Simulation summary

compound, space group, system, functional, workfunction [eV]
Pd12InBi3, P4/mmm, (114) surface, r2SCAN, 4.5
Ta2VB4, Immm, (114) surface, r2SCAN, 4.0
PdSr3Li, "P-1, No. 2", (1 0 0)-oriented surface, r2SCAN, 2.5
TaY4N5, "I4, No. 79", (1 3 0)-oriented surface, r2SCAN, 1.7
Rh3NiCe2, "R-3m, No. 166", (10-14)-oriented surface, r2SCAN, 3.1
Sn4Sb2P, "R-3m, No. 166", (10-14)-oriented surface, r²SCAN+rVV10, 4.3
V2Ru3In, P-3m1, (11-20) surface, r2SCAN, 4.7
Sc2AgAl, P4/mmm, (102) surface, r²SCAN+rVV10, 3.9
Hf3Te2, "I4/mmm, No. 139", (0 0 1)-oriented surface, optB86b-vdW, 4.2
Be2PtMn, "Fm-3m, No. 225", (1 1 1)-oriented surface, r2SCAN, 3.9
ZnAgCa2, "P4/mmm, No. 123", (1 0 2)-oriented surface, r²SCAN+rVV10, 3.0
Ni2MgLa2, "P4/mbm, No. 127", "(1 1 0)-oriented surface, spin polarization neglected", r2SCAN, 3.0